First-principles data

## rutile titanium dioxide [P4_2/mnm], Fe on the Ti site (Fe_Ti), charge +1, spin 3/2, about C2v symmetry
PBEsol on HSE06 geometries results
remark: this charge is never the stable one; the ground state is unsure
N↑ − N↓ summed over all Fe atoms: 2.23 electrons
N↑ − N↓ summed over all O atoms: 0.74 electrons
N↑ − N↓ summed over all Ti atoms: 0.03 electrons

## single Ag atom on suspended single-layer 1H-MoS2 with one V_S in the top face, where it lands from above
r2SCAN+rVV10 results
q_Bader(Ag): 0.14 e
site-projected moment of Ag (Hirshfeld scheme): 0.06 μB
spin moment of the whole cell (N↑ − N↓): 1 μB
distance of closest approach between Ag and Mo atoms: 2.79 Å

## gas-phase reaction SbCl2(OMe) → SbCl2 + OMe
CCSD(T)//PBE0-D3(BJ) results
remark: not checked against measurements
reaction enthalpy for bond cleavage at 298 K: 309.1 kJ mol⁻¹

## tungsten [Im-3m], in shear on (110) along [1-11], other stresses relaxed
r2SCAN results
ρv² of the slowest elastic wave under 17.5% shear strain: 0.1 GPa